Pb2SSe (11-20) [R-3m, #166], 8.5 Å thick by DFT (PBEsol) => ionization potential (IP) 4.66 eV
WGeSi, (001) thin film, thickness ≈ 12 Å, indexed as {101} in the underlying tetragonal cell, Pd substituted for the outermost Ge by DFT (PBEsol) => mean density of states in a window of roughly ±0.2 eV centred on EF 0.690 states/eV per atom
MgZnO2 [P-6m2, #187], nitrogen replacing oxygen (N_O) (next to 3 Mg and 2 Zn), 25% N doping by PBEsol+U => total spin moment ms of the cell 0.949 μB, maximum spin magnetic moment on a single atom 0.519 μB
Cd4SSe3 [Cm, #8], neutral missing cadmium atom (v_Cd) (site 1 of 4), supercell size: 32 atoms, reference: pure elements by RPBE (remark: doubtful: it includes the strain energy of another functional's geometry) => energy of formation 2.83 eV
TiCoSi [P-62m], (10-10) surface, 5.2 Å film by DFT (LDA) (remark: doubtful: it includes the strain energy of another functional's geometry) => surface energy σ 3.35 J m⁻²
MnO2 [P42nm], Cl substituting for O, 1 in 24 by DFT (PBE) (remark: doubtful) => total spin moment ms of the cell 0.468 μB, maximum spin magnetic moment on a single atom 2.688 μB
Sc7AlN8 [C2/m, #12], neutral missing scandium atom (v_Sc) (site 1 of 4), supercell size: 32 atoms by RPBE (remark: doubtful: the moment doesn't fit the electron count, so bands are partly filled on this k-mesh) => total spin moment ms of the cell 0.511 μB, maximum spin magnetic moment on a single atom 0.086 μB
Ga4AsSb3 [Amm2, #38], neutral missing arsenic atom (v_As), supercell size: 32 atoms, reference: pure elements by PET-OMat-S (machine-learned potential) => energy of formation 2.68 eV
SnF4 [I4/mmm, #139] by vdW-DF-cx => computed electronic band gap 2.65 eV
SnSi2CGe2 (100) [I-4m2, #119], 5.5 Å thick by PET-OMAD-S (machine-learned potential) => surface energy σ 0.80 J m⁻²
TlGaSeTe [R3m, #160], free-standing 2D crystal, layer count 1 by PBE+D3(BJ) (remark: doubtful) => work function φ 4.74 eV
WMoTe4 [Pmmn, #59], free-standing 2D crystal, layer count 2 by DFT (LDA) => ionization potential (IP) 5.01 eV
Zr2N2O, (001) thin film, ≈8-Å-thick layer with the outermost O substituted by S, indices in the ordered crystal's lattice basis by DFT (PBEsol) => computed electronic band gap 0.00 eV
Sr4MgZnN4 [Cmmm, #65], neutral missing strontium atom (v_Sr) (site 2 of 2), supercell size: 30 atoms by DFT (r2SCAN) (remark: doubtful: the moment doesn't fit the electron count, so bands are partly filled on this k-mesh) => computed max. energy gap near EF 0.428 eV, computed electronic gap between occupied and empty levels 0.000 eV
HfZrSe4 [I-4m2, #119] by r2SCAN0 => computed max. energy gap near EF 1.336 eV, computed electronic gap between occupied and empty levels 1.336 eV
Ta2VCN2 [Amm2] by MACE-MPA-0 (machine-learned potential) (remark: without LO-TO splitting) => ω_max(Γ) 591 cm⁻¹
α-LaS2 [P21/c], P substituting for S (next to 5 La), 1 in 16 by DFT (PBEsol) => unit-cell parameter a 8.136 angstrom, b-axis length 4.074 angstrom, lattice constant c 8.052 angstrom, mean distance between the dopant and its 5 nearest neighbours 2.934 angstrom, change in cell volume per atom 0.200 %
Cd2ZnS2Se (100) [I-4m2, #119], 6.1 Å thick by PBE0@PBE => computed electronic band gap 3.23 eV
HfTiO4 [P21/m], (010) surface, 7.3 Å film by HSEsol => computed minimum direct energy gap 5.120 eV
ScInGa2O6 [R3, #146], cadmium replacing gallium (Cd_Ga) (site 1 of 2), 1/8 substitution by optB88-vdW => computed max. energy gap near EF 2.272 eV, computed electronic gap between occupied and empty levels 0.000 eV
CrCTe (100) [Pmn21, #31], 5.1 Å thick by DFT (PBE) => magnetic moment per atom 0.69 μB per atom
Li2Ga (010) [Cmcm, #63], 14.0 Å thick by DFT (LDA) => mean density of states in a window of roughly ±0.2 eV centred on EF 0.384 states/eV per atom
BiSc2N3 (010) [Immm, #71], 9.6 Å thick by hybrid DFT (HSE06) => computed electronic band gap 2.40 eV
hexagonal close-packed Ru, cobalt at a substitutional site (Co_Ru), 2.78% Co doping by DFT (PBE) => unit-cell parameter a 2.714 angstrom, lattice constant c 4.285 angstrom, mean distance between the dopant and its 12 nearest neighbours 2.674 angstrom, change in cell volume per atom -0.579 %
NaInSeTe (100) [C2/m, #12], 4.0 Å thick by DFT (PBEsol) => electron affinity χ 3.66 eV
InGaTe2 [R-3m, #166] by DFT (PBEsol) => volume per atom 26.8 Å3/atom
InGaAl4N6 [Cm, #8] by PET-OMAD-S+D3(BJ) (machine-learned potential) => formation energy per atom -1.12 eV atom⁻¹
MgV2O6 [Amm2, #38] by DFT (r2SCAN) (remark: doubtful) => hole eff. mass (directional harmonic avg.) 2.633 m0
SnGe3Se4 [P21/m, #11] by DFT (LDA) => hole eff. mass (directional harmonic avg.) 0.168 m0
In4AlP3Sb2 (010) [R3m, #160], 4.3 Å thick by DFT (PBEsol) => ionization potential (IP) 5.24 eV
Mo2Se3Te [P3m1, #156], neutral antisite selenium on the tellurium sublattice (Se_Te), biaxially strained by -1.5% in the (0001) plane, cell of 24 atoms by PBE+D3(BJ) => average outward movement of the atoms coordinating the defect site -0.030 angstrom, greatest distance moved by any host atom 0.030 angstrom
CdMg4SeTe4 [R-3m, #166], antimony replacing magnesium (Sb_Mg) (next to 6 Te), 6.25% Sb doping by DFT (r2SCAN) => unit-cell parameter a 4.176 angstrom, lattice constant c 51.37 angstrom, mean distance between the dopant and its 6 nearest neighbours 3.044 angstrom, change in cell volume per atom 1.256 %